Computed values

hybrid DFT (HSE06) predicts that NiVO3 (Cmcm) has a theoretical energy gap of 3.65 eV.
r2SCAN+U gives FeAl3O6 (Cm) a compression modulus of 193 GPa.